Calculated properties

r2SCAN meta-GGA predicts that a Ga$_{\mathrm{Al}}$ center in Pt$_{4}$Pd$_{3}$Al (space group C2/m, monoclinic) (1 out of 4) has an a-axis lattice constant of 5.535 angstrom, a lattice parameter b of 5.536 angstrom, a c of 8.233 angstrom, a mean distance between the dopant and its 12 nearest neighbours of 2.735 angstrom and a ΔV/V (per-atom volumes) of 0.151 %.

GGA-PBEsol gives a Ge$_{\mathrm{In}}$ center (next to 3 As, 2 In and 1 Sb) in In$_{3}$AsSb$_{2}$ (space group P1, triclinic) (1 out of 18) an a-axis lattice constant of 4.302 angstrom, a lattice parameter b of 4.322 angstrom, a c of 8.535 angstrom, a mean distance between the dopant and its 6 nearest neighbours of 2.862 angstrom and a ΔV/V (per-atom volumes) of -0.164 %.

r2SCAN meta-GGA predicts that ordered ScTe$_{0.5}$S$_{0.5}$ (space group R3m, rhombohedral) has an a-axis lattice constant of 3.815 angstrom and a c of 20.20 angstrom.

r2SCAN meta-GGA predicts that a Bi$_{\mathrm{Se}}$ center in CdGa$_{4}$Sb$_{4}$Se (space group Cm, monoclinic) (1 out of 4) has an a-axis lattice constant of 7.553 angstrom, a lattice parameter b of 4.335 angstrom, a c of 18.01 angstrom, a mean distance between the dopant and its 4 nearest neighbours of 2.759 angstrom and a ΔV/V (per-atom volumes) of 1.177 %.

GGA-PBEsol predicts that CoAg$_{3}$Al$_{4}$ (space group C222, orthorhombic) has an a-axis lattice constant of 5.734 angstrom, a lattice parameter b of 7.819 angstrom, a c of 5.327 angstrom, a calculated density of 6.821 g/cc, a mean nearest-neighbour distance of 2.627 angstrom and an average distance from Al to its 12 nearest neighbors of 2.778 angstrom.

r2SCAN meta-GGA predicts that Sr$_{5}$Ge$_{2}$Si (space group I4/mcm, tetragonal) has an a-axis lattice constant of 8.150 angstrom and a c of 15.76 angstrom.

r2SCAN meta-GGA gives a Cd$_{\mathrm{Cu}}$ center in Ag$_{7}$Cu$_{2}$ (space group R$\bar{3}$, rhombohedral) (1 out of 8) an a-axis lattice constant of 4.947 angstrom, a c of 20.74 angstrom, a mean distance between the dopant and its 12 nearest neighbours of 2.889 angstrom and a ΔV/V (per-atom volumes) of 1.314 %.

GGA-PBEsol predicts that Ca2SiSe4 (space group Cmmm) has an a-axis lattice constant of 8.522 angstrom, a lattice parameter b of 11.52 angstrom, a c of 3.787 angstrom, a calculated density of 3.788 g/cc, a mean nearest-neighbour distance of 2.619 angstrom and an average nearest-neighbor distance for selenium atoms of 2.522 angstrom.

r2SCAN meta-GGA gives Rb$_{4}$Hg$_{2}$O (space group C2/m, monoclinic) an a-axis lattice constant of 17.38 angstrom, a lattice parameter b of 4.283 angstrom, a c of 7.267 angstrom, a calculated density of 4.660 g/cc, a mean nearest-neighbour distance of 2.801 angstrom and a conventional unit cell angle β of 90.77 degrees.

HSE06 hybrid DFT predicts that MgCdSeTe (space group Cc) has an a-axis lattice constant of 8.876 angstrom, a lattice parameter b of 8.874 angstrom and a c of 7.675 angstrom.

r2SCAN meta-GGA predicts that Zr5TaN6 (space group Pm) has an a-axis lattice constant of 3.146 angstrom, a lattice parameter b of 5.486 angstrom and a c of 8.336 angstrom.

r2SCAN meta-GGA gives a F$_{\mathrm{C}}$ center in Ti$_{3}$C$_{2}$As (space group P6$_{3}$/mmc, hexagonal) (1 out of 16) an a-axis lattice constant of 3.178 angstrom, a c of 16.81 angstrom, a mean distance between the dopant and its 6 nearest neighbours of 2.308 angstrom and a ΔV/V (per-atom volumes) of 0.558 %.